Formula, Space group, Method, Remark, Result
Mg2Cd3HgTe6, P3m1, PET-OMat-S (machine-learned potential), -, second-order elastic constant C44 10.85 GPa; Poisson's ratio (Voigt–Reuss–Hill average) 0.338; polycrystalline longitudinal sound velocity 3.132 km s⁻¹; polycrystalline transverse sound velocity 1.548 km s⁻¹; Debye temperature from elastic wave velocities 156.9 K
AuGa2La, "R-3m, no. 166", PET-MAD-S 1.6 (machine-learned potential), -, second-order elastic constant C44 42.16 GPa; Poisson's ratio (Voigt–Reuss–Hill average) 0.292; polycrystalline longitudinal sound velocity 3.784 km s⁻¹; polycrystalline transverse sound velocity 2.049 km s⁻¹; Debye temperature from elastic wave velocities 242.8 K
Al3AsP2, "I-4m2, no. 119", PET-OMat-S (machine-learned potential), -, second-order elastic constant C44 56.46 GPa; Poisson's ratio (Voigt–Reuss–Hill average) 0.260; Vickers hardness (empirical model) 6.652 GPa; polycrystalline longitudinal sound velocity 6.997 km s⁻¹; polycrystalline transverse sound velocity 3.984 km s⁻¹; Debye temperature from elastic wave velocities 472.5 K
Al2As6Ga5N, "R3m, no. 160", PET-OMAD-S+D3(BJ) (machine-learned potential), -, second-order elastic constant C44 31.71 GPa; Poisson's ratio (Voigt–Reuss–Hill average) 0.311; Vickers hardness (empirical model) 5.032 GPa; polycrystalline longitudinal sound velocity 4.919 km s⁻¹; polycrystalline transverse sound velocity 2.576 km s⁻¹; Debye temperature from elastic wave velocities 313.7 K
Zn2InSb2, P-3m1, PET-OMat-S (machine-learned potential), -, second-order elastic constant C44 6.37 GPa; Poisson's ratio (Voigt–Reuss–Hill average) 0.389
Au2KRbSe2, "P-3m1, no. 164", DFT (PBEsol), -, second-order elastic constant C44 13.03 GPa; Poisson's ratio (Voigt–Reuss–Hill average) 0.334; polycrystalline longitudinal sound velocity 2.880 km s⁻¹; polycrystalline transverse sound velocity 1.438 km s⁻¹; Debye temperature from elastic wave velocities 158.7 K
Al2Tl2TeSe3, P3m1, MACE-MPA-0 (machine-learned potential), -, second-order elastic constant C44 16.84 GPa; Poisson's ratio (Voigt–Reuss–Hill average) 0.294; polycrystalline longitudinal sound velocity 3.027 km s⁻¹; polycrystalline transverse sound velocity 1.635 km s⁻¹; Debye temperature from elastic wave velocities 183.6 K
BiCu2GaO6, "R3, no. 146", DFT (PBEsol), -, second-order elastic constant C44 37.50 GPa; Poisson's ratio (Voigt–Reuss–Hill average) 0.367; polycrystalline longitudinal sound velocity 5.098 km s⁻¹; polycrystalline transverse sound velocity 2.336 km s⁻¹; Debye temperature from elastic wave velocities 354.6 K
LiZn3Zr4, "P4/mmm, no. 123", PET-OMat-S (machine-learned potential), -, second-order elastic constant C44 57.25 GPa; Poisson's ratio (Voigt–Reuss–Hill average) 0.329; polycrystalline longitudinal sound velocity 4.511 km s⁻¹; polycrystalline transverse sound velocity 2.278 km s⁻¹; Debye temperature from elastic wave velocities 286.7 K
Cd5HgS8Zn2, "P3m1, no. 156", Stillinger-Weber (force field), -, second-order elastic constant C44 32.76 GPa; Poisson's ratio (Voigt–Reuss–Hill average) 0.277; polycrystalline longitudinal sound velocity 4.893 km s⁻¹; polycrystalline transverse sound velocity 2.718 km s⁻¹; Debye temperature from elastic wave velocities 314.9 K
Hg2S5Zn3, "R3m, no. 160", SevenNet-l3i5 (machine-learned potential), -, second-order elastic constant C44 17.77 GPa; Poisson's ratio (Voigt–Reuss–Hill average) 0.347; polycrystalline longitudinal sound velocity 3.948 km s⁻¹; polycrystalline transverse sound velocity 1.909 km s⁻¹; Debye temperature from elastic wave velocities 225.2 K
GeMgN4Y2, "I-42m, no. 121", PET-OMat-S (machine-learned potential), -, second-order elastic constant C44 47.33 GPa; Poisson's ratio (Voigt–Reuss–Hill average) 0.349; polycrystalline longitudinal sound velocity 6.003 km s⁻¹; polycrystalline transverse sound velocity 2.891 km s⁻¹; Debye temperature from elastic wave velocities 390.0 K
Hg4Se2Te5Zn3, "R3m, no. 160", PET-OMAD-S (machine-learned potential), -, second-order elastic constant C44 13.68 GPa; Poisson's ratio (Voigt–Reuss–Hill average) 0.350; polycrystalline longitudinal sound velocity 3.049 km s⁻¹; polycrystalline transverse sound velocity 1.464 km s⁻¹; Debye temperature from elastic wave velocities 157.6 K
Ti4N2PAs, P-6m2, MACE-MPA-0 (machine-learned potential), -, second-order elastic constant C44 166.9 GPa; Poisson's ratio (Voigt–Reuss–Hill average) 0.272; polycrystalline longitudinal sound velocity 8.215 km s⁻¹; polycrystalline transverse sound velocity 4.601 km s⁻¹; Debye temperature from elastic wave velocities 656.6 K
CdGeRb2Se4, "I-42m, no. 121", PET-OMat-S (machine-learned potential), -, second-order elastic constant C44 5.27 GPa; Poisson's ratio (Voigt–Reuss–Hill average) 0.298; polycrystalline longitudinal sound velocity 2.534 km s⁻¹; polycrystalline transverse sound velocity 1.360 km s⁻¹; Debye temperature from elastic wave velocities 143.2 K
CoNbTi4, "P4/mmm, no. 123", MACE-MPA-0 (machine-learned potential), doubtful: it relaxed to a cell whose proportions differ from the given one's by over 8%, second-order elastic constant C44 29.07 GPa; Poisson's ratio (Voigt–Reuss–Hill average) 0.430; polycrystalline longitudinal sound velocity 5.373 km s⁻¹; polycrystalline transverse sound velocity 1.882 km s⁻¹; Debye temperature from elastic wave velocities 253.0 K
Hf2RuZn, Fm-3m, DFT (PBEsol), -, second-order elastic constant C44 56.81 GPa; Poisson's ratio (Voigt–Reuss–Hill average) 0.364; polycrystalline longitudinal sound velocity 4.249 km s⁻¹; polycrystalline transverse sound velocity 1.962 km s⁻¹; Debye temperature from elastic wave velocities 255.6 K
AgGaSr2, "P4/mmm, no. 123", MACE-MPA-0 (machine-learned potential), -, second-order elastic constant C44 19.45 GPa; Poisson's ratio (Voigt–Reuss–Hill average) 0.221; polycrystalline longitudinal sound velocity 3.235 km s⁻¹; polycrystalline transverse sound velocity 1.936 km s⁻¹; Debye temperature from elastic wave velocities 204.2 K
Cu3Au-type Cu3Pt, -, DFT (PBEsol), -, second-order elastic constant C44 97.48 GPa; Poisson's ratio (Voigt–Reuss–Hill average) 0.353; polycrystalline longitudinal sound velocity 4.687 km s⁻¹; polycrystalline transverse sound velocity 2.233 km s⁻¹; Debye temperature from elastic wave velocities 323.6 K
Ti2BTe, R-3m, PET-OMat-S (machine-learned potential), -, second-order elastic constant C44 81.70 GPa; Poisson's ratio (Voigt–Reuss–Hill average) 0.242; polycrystalline longitudinal sound velocity 6.023 km s⁻¹; polycrystalline transverse sound velocity 3.512 km s⁻¹; Debye temperature from elastic wave velocities 456.8 K
Hg5MgTe7Zn, "R3m, no. 160", DFT (PBEsol), -, second-order elastic constant C44 12.31 GPa; Poisson's ratio (Voigt–Reuss–Hill average) 0.347; polycrystalline longitudinal sound velocity 2.929 km s⁻¹; polycrystalline transverse sound velocity 1.416 km s⁻¹; Debye temperature from elastic wave velocities 147.1 K
CdHg2Mg2Te5, "R3m, no. 160", PET-MAD-S 1.6 (machine-learned potential), -, second-order elastic constant C44 10.07 GPa; Poisson's ratio (Voigt–Reuss–Hill average) 0.357; polycrystalline longitudinal sound velocity 3.044 km s⁻¹; polycrystalline transverse sound velocity 1.435 km s⁻¹; Debye temperature from elastic wave velocities 147.3 K
AlO6ScW, "P-31c, no. 163", MACE-MPA-0 (machine-learned potential), -, second-order elastic constant C44 80.33 GPa; Poisson's ratio (Voigt–Reuss–Hill average) 0.280; polycrystalline longitudinal sound velocity 6.877 km s⁻¹; polycrystalline transverse sound velocity 3.803 km s⁻¹; Debye temperature from elastic wave velocities 563.8 K
Ru6Si4Zr, "P-6m2, no. 187", MACE-MPA-0 (machine-learned potential), -, second-order elastic constant C44 113.4 GPa; Poisson's ratio (Voigt–Reuss–Hill average) 0.321; polycrystalline longitudinal sound velocity 6.436 km s⁻¹; polycrystalline transverse sound velocity 3.305 km s⁻¹; Debye temperature from elastic wave velocities 453.7 K
CaLaAuZn, F-43m, vdW-DF-cx, -, second-order elastic constant C44 28.95 GPa; Poisson's ratio (Voigt–Reuss–Hill average) 0.311; polycrystalline longitudinal sound velocity 3.506 km s⁻¹; polycrystalline transverse sound velocity 1.834 km s⁻¹; Debye temperature from elastic wave velocities 210.6 K
AlNbTiW, "P4mm, no. 99", PET-MAD-S 1.6 (machine-learned potential), -, second-order elastic constant C44 73.49 GPa; Poisson's ratio (Voigt–Reuss–Hill average) 0.308; polycrystalline longitudinal sound velocity 5.138 km s⁻¹; polycrystalline transverse sound velocity 2.707 km s⁻¹; Debye temperature from elastic wave velocities 354.3 K
Ca8AgAu3, P422, DFT (PBEsol), -, second-order elastic constant C44 13.49 GPa; Poisson's ratio (Voigt–Reuss–Hill average) 0.317; polycrystalline longitudinal sound velocity 3.431 km s⁻¹; polycrystalline transverse sound velocity 1.778 km s⁻¹; Debye temperature from elastic wave velocities 193.5 K
Cd3Mg2SSe4, "R3m, no. 160", PET-MAD-S 1.6 (machine-learned potential), -, second-order elastic constant C44 14.88 GPa; Poisson's ratio (Voigt–Reuss–Hill average) 0.350; polycrystalline longitudinal sound velocity 4.017 km s⁻¹; polycrystalline transverse sound velocity 1.931 km s⁻¹; Debye temperature from elastic wave velocities 215.3 K
BIn3P4, "P-4m2, no. 115", GFN1-xTB (tight binding), -, second-order elastic constant C44 29.20 GPa; Poisson's ratio (Voigt–Reuss–Hill average) 0.356; Vickers hardness (empirical model) 3.919 GPa; polycrystalline longitudinal sound velocity 5.143 km s⁻¹; polycrystalline transverse sound velocity 2.432 km s⁻¹; Debye temperature from elastic wave velocities 287.9 K
NbNi6Ga, P-6m2, SevenNet-l3i5 (machine-learned potential), -, second-order elastic constant C44 51.73 GPa; Poisson's ratio (Voigt–Reuss–Hill average) 0.365; polycrystalline longitudinal sound velocity 5.757 km s⁻¹; polycrystalline transverse sound velocity 2.654 km s⁻¹; Debye temperature from elastic wave velocities 390.0 K
Al5As4Ga3Sb4, "R3m, no. 160", DFT (PBEsol), -, second-order elastic constant C44 29.50 GPa; Poisson's ratio (Voigt–Reuss–Hill average) 0.269; Vickers hardness (empirical model) 4.897 GPa; polycrystalline longitudinal sound velocity 4.756 km s⁻¹; polycrystalline transverse sound velocity 2.672 km s⁻¹; Debye temperature from elastic wave velocities 299.4 K
AsOsPd, "F-43m, no. 216", HSE06 hybrid DFT, -, second-order elastic constant C44 73.87 GPa; Poisson's ratio (Voigt–Reuss–Hill average) 0.321; polycrystalline longitudinal sound velocity 5.148 km s⁻¹; polycrystalline transverse sound velocity 2.644 km s⁻¹; Debye temperature from elastic wave velocities 352.1 K